Simulation summary

Task: estimate the LDA result for cubic Sc6Nb21C26 (space group Fm-3m, #225).
Answer: bulk modulus B_0 292 GPa

Task: estimate the r2SCAN result for cubic LiPt3 (space group Pm-3m, #221).
Answer: bulk modulus B_0 204 GPa

Q: What does r2SCAN+rVV10 give for hexagonal Zn3BeTe4 (space group P63mc, #186)?
A: The bulk modulus B_0 is 54 GPa.

Task: estimate the r2SCAN result for monoclinic Gd8Si4O19 (space group P21, #4).
Answer: bulk modulus B_0 126 GPa

Q: What does r2SCAN+rVV10 give for tetragonal NdNiB (space group P4/nmm, #129)?
A: The bulk modulus B_0 is 68 GPa.

Q: What does r2SCAN give for orthorhombic RbLiHfS3 (space group Cmcm, #63)?
A: The bulk modulus B_0 is 39 GPa.

Q: What does r2SCAN give for tetragonal Mn3Ge5 (space group P-4n2, #118)?
A: The bulk modulus B_0 is 69 GPa.

Q: What does r2SCAN give for tetragonal Mg2RuIrSi2 (space group P-4m2, #115)?
A: The bulk modulus B_0 is 126 GPa.

Q: What does r2SCAN give for cubic Y6Pd16In7 (space group Fm-3m, #225)?
A: The bulk modulus B_0 is 112 GPa.

Q: What does r2SCAN give for CaPtGa2 (space group Cmcm)?
A: The bulk modulus B_0 is 69 GPa.

Q: What does r2SCAN give for hexagonal Ag18AuHg3In6 (space group P63/m, #176)?
A: The bulk modulus B_0 is 87 GPa.

Q: What does r2SCAN give for cubic LiPt2Be (space group Fm-3m, #225)?
A: The bulk modulus B_0 is 182 GPa.